Computed values

TASK run on C on Si's site with added F near the interface of nitrided SiO2 on the polar faces of 4H-SiC, interface 1 of nitrided SiO2 on Si-face 4H-SiC (0001), 3.2 Å into the 4H-SiC (remark: one site in one model; shallow levels aren't counted; the passivant doesn't stay bonded at the defect) finished: lowest-formation-energy charge state with the Fermi level at the valence band edge of 4H-SiC = 1 e, stable charge state at the CBM of 4H-SiC = -1 e
rev-vdW-DF2 run on Pd_Rh in Rh(110) (site depth 5.2 Å) finished: perpendicular height of palladium measured from the outermost atoms of the clean surface = -5.23 angstrom, distance of Pd from the ideal lattice position = 0.00 angstrom, shortest Pd–Rh distance = 2.68 angstrom, Bader charge on Pd = -0.08 e, maximum host-atom displacement = 0.03 angstrom
r²SCAN-D4/SMD//B3LYP-D4 run on acid hydrolysis of the Si–C bond in SiF3-CH2CH2SiH3 (a cluster model of SiC or SiCO) by H3O⁺ in aqueous solution, 1 M etchant, 3 more waters treated explicitly, associative channel (remark: this method missed its lab check; in ωB97M-V/SMD it lies below a neighboring minimum, so is no barrier from that side; probably too high, as the hydronium must stay beside the bond) finished: G_rel of the 1st TS (forming Si–O bond, 25 °C, zero at separated reactants) = 61.7 kJ/mol
HISS run on Al vacancy near the interface of Si3N4 on polar Al0.25Ga0.75N surfaces, depth 5.8 Å into Al0.25Ga0.75N from interface 1 (metal-face Al0.25Ga0.75N(0001)/Si3N4 interface), bonded to 4 N (remark: one site in one model; not converged with the cell's size; the same calculation in HSE06 missed its lab check) finished: effective correlation energy U for defect charge q = -2 = 0.53 eV